Computed values

compound	symmetry	system	method	remark	result	expt.
cubic RhFe4Nb	F-43m	substitutional Mo impurity at the Nb site (Mo_Nb), 1-in-4 replacement	r2SCAN	doubtful	density of states within about 0.4 eV of the Fermi level 0.864 states/eV per atom; spin polarisation near the Fermi level -46.53 %; net spin moment of the cell 38.87 μB; largest spin moment on one atom 2.646 μB	-
monoclinic Y2O3	C2/m	Si substituting for O (site 3 of 5), 1 in 27	Hartree-Fock	doubtful	calculated widest gap near the Fermi level 8.080 eV	undoped Y2O3 (Ia-3): band gap 5.6 eV (approximate)
tetragonal RuY2LaCa	P4/mmm	neutral Y vacancy defect (Vac_Y) (site 1 of 2), 30-atom host supercell, chemical potentials taken from the elemental phases	PBEsol	-	defect formation energy 1.58 eV	-
(010) orthorhombic MoZrN2 surface	Pnma	6.1 Å slab	r2SCAN+SOC	doubtful: it includes the strain energy of another functional's geometry	surface energy 2.39 J/m²	-
(100) tetragonal PtRh4 surface	I4/m	9.0 Å slab	LDA	-	work function 5.21 eV	-
Zr3Sn	Pm-3m	-	rMS-RPBEl	-	calculated band gap 0.00 eV	Zr3Sn (A15, Pm-3n): band gap 0 eV (a metal, no gap)
orthorhombic ZnNi2Y	Pmma	substitutional Pd impurity at the Ni site (Pd_Ni) (11-fold site), x_Pd = 6.25%	r2SCAN	-	density of states within about 0.4 eV of the Fermi level 0.665 states/eV per atom	-
(001) monoclinic Mo2Ta5 surface	C2/m	14.3 Å slab	r2SCAN+SOC	-	work function 3.76 eV	-